Calculated properties

According to DFT-r2SCAN, an extra Ru atom in amorphous SiBCN with 8% H (charge 0, mean over cells' lowest sites) (remark: not checked against measurements; the glass is a bond-switching model; the guest binds to a flaw of the glass in some cells; the glass settled further in some cells) has a solution energy (against bulk Ru) of 1.41 eV and a solution energy (against a free Ru atom) of -4.86 eV. At the r²SCAN+rVV10 on r²SCAN geometries level, a-SiOₓ, x = 1.75, with a single Mg interstitial (q = +2, EF = Eg/2 above the VBM, average of the lowest-energy sites of all cells) (remark: not checked against measurements; the glass is a bond-switching model) shows a solution energy (against bulk Mg) of 1.16 eV and a solution energy (against a free Mg atom) of -0.66 eV. According to RPBE on r²SCAN geometries, the Sn_{Ti} defect in titanium diboride in P6/mmm (chemical-potential range limited by precipitation of the pure elements or by vacancies forming spontaneously, without other compounds as competing phases) (remark: not checked against measurements; may not be converged with the cell's size) has a solution energy (Ti-rich, Sn from bulk Sn) of 7.50 eV and a solution energy (B-rich, Sn from bulk Sn) of 4.39 eV. According to RPBE on rescaled r²SCAN geometries, O trapped at a vacancy of Nb in Nb2N in P-31m (O next to 5 Nb and 2 N, including the vacancy's formation, O taken from H2O with release of H2, removed Nb referred to the pure element) (remark: not checked against measurements) has a solution energy (without zero-point energy) of 1.93 eV and a solution energy (with zero-point energy from r2SCAN) of 1.72 eV.